Simulation summary

Ti₄TaGe₃ (I4/mcm, no. 140) by r2SCAN meta-GGA → interband contribution to ε2 at 3 eV 16, interband contribution to ε2 at 5 eV 9.1
Zr₂Ni₁₂P₇ (P6̄, no. 174) by r2SCAN meta-GGA → interband contribution to ε2 at 0.5 eV 99, interband contribution to ε2 at 0.75 eV 52, interband contribution to ε2 at 1 eV 37, interband contribution to ε2 at 1.25 eV 32, interband contribution to ε2 at 1.5 eV 23, interband contribution to ε2 at 2 eV 15
YSc₃Al₄ (Pmma, no. 51) by r2SCAN meta-GGA → interband contribution to ε2 at 3 eV 15, interband contribution to ε2 at 5 eV 6.9
TaVFe₄ (F4̄3m, no. 216) by r2SCAN meta-GGA → interband contribution to ε2 at 0.5 eV 79, interband contribution to ε2 at 0.75 eV 52, interband contribution to ε2 at 1 eV 39, interband contribution to ε2 at 1.25 eV 38, interband contribution to ε2 at 1.5 eV 42, interband contribution to ε2 at 2 eV 29
V₆CoGa (Pm3̄, no. 200) by r2SCAN meta-GGA → interband contribution to ε2 at 0.5 eV 88, interband contribution to ε2 at 0.75 eV 62, interband contribution to ε2 at 1 eV 77, interband contribution to ε2 at 1.25 eV 64, interband contribution to ε2 at 1.5 eV 46, interband contribution to ε2 at 2 eV 32
Ag₄BiP₁₀ (R3m, no. 160) by r2SCAN meta-GGA → interband contribution to ε2 at 3 eV 11, interband contribution to ε2 at 5 eV 11
PdCu₆Zn₂ (C2/m, no. 12) by r2SCAN meta-GGA → interband contribution to ε2 at 0.5 eV 76, interband contribution to ε2 at 0.75 eV 32, interband contribution to ε2 at 1 eV 15, interband contribution to ε2 at 1.25 eV 6.9, interband contribution to ε2 at 1.5 eV 4.1, interband contribution to ε2 at 2 eV 5.0
Zr₄CO (P2/m, no. 10) by r2SCAN meta-GGA → interband contribution to ε2 at 3 eV 12, interband contribution to ε2 at 5 eV 8.6